DFT results

r²SCAN+rVV10 run on Sr6Ca2YO9 (strontium calcium yttrium oxide) in No. 148, (01-12)-oriented surface finished: E_surf = 0.86 J/m2
DFT (r2SCAN) run on CoMoTe4 (cobalt molybdenum telluride) in No. 194 finished: r2SCAN electron-phonon resistivity at 300 K in the lowest-resistivity direction = 143.97 uOhm cm, maximum-to-minimum directional resistivity ratio from the r²SCAN functional = 9.90, r2SCAN electron-phonon resistivity at 77 K in the Ziman approximation = 43.92 uOhm cm, temperature coefficient of resistivity (TCR) due to electron-phonon scattering at 300 K, calculated with r2SCAN = 0.345 % per K, r2SCAN Drude scattering time τ at 300 K = 4.4 fs, ħω_p (r²SCAN) = 2.33 eV
r²SCAN+U run on LaMoO3 (lanthanum molybdenum oxide) in No. 148 finished: shear modulus μ = 36 GPa, tensile modulus = 99 GPa
hybrid DFT (HSE06) run on Na3WSb3Te2O18 in P321 finished: calculated band-gap energy = 4.22 eV
r²SCAN+U+rVV10 run on VOF4 in No. 11 finished: volumetric mass density = 3.02 g cm⁻³, decomposition energy (negative if stable) = 77 meV atom⁻¹
DFT (r2SCAN) run on intermetallic CaSnBi2(114) surface in No. 122 (remark: perhaps lowered by a distortion) finished: E_surf = 0.21 J/m2
DFT (r2SCAN) run on Ba3Bi4O12 (barium bismuth oxide) in No. 229 finished: r2SCAN electron-phonon resistivity at 300 K in the lowest-resistivity direction = 47.98 uOhm cm, maximum-to-minimum directional resistivity ratio from the r²SCAN functional = 1.00, r2SCAN electron-phonon resistivity at 77 K in the Ziman approximation = 1.83 uOhm cm, temperature coefficient of resistivity (TCR) due to electron-phonon scattering at 300 K, calculated with r2SCAN = 0.512 % per K, r2SCAN Drude scattering time τ at 300 K = 10.5 fs, ħω_p (r²SCAN) = 3.12 eV
r²SCAN+U run on ZnCr(BO3)2 in R-3 finished: shear modulus μ = 79 GPa, tensile modulus = 208 GPa
r²SCAN+rVV10 run on NaInSb4 (sodium indium antimonide) in No. 15 finished: atomic volume = 32.9 Å³/atom
Boltzmann equation in r²SCAN+rVV10 run on ordered Ga0.2Al0.8As in No. 160, temperature: 300 finished: average lattice thermal conductivity at 300 K (r2SCAN+rVV10) = 45.3 W/(m K), 300 K lattice thermal conductivity (LTC) in the lowest-κ direction from r2SCAN Boltzmann transport calculations = 29.29 W/(m K), κL anisotropy (max/min) at 300 K from the r²SCAN phonon BTE = 1.82, mean ratio of phonon line width to phonon frequency at 300 K (DFT-BTE, r2SCAN) = 0.29 %, fraction of the phonon thermal conductivity carried by interband tunneling at 300 K (r2SCAN BTE) = 0.14 %
DFT (r2SCAN) run on Sc4AsS3 in I4/mmm finished: resistivity ρ at 300 K = 27.0 uOhm cm
DFT (PBEsol) run on Ti5Si2P2 in No. 64 finished: volumetric mass density = 4.52 g cm⁻³, decomposition energy (negative if stable) = -21 meV atom⁻¹, total DOS at the Fermi energy = 0.32 per eV per atom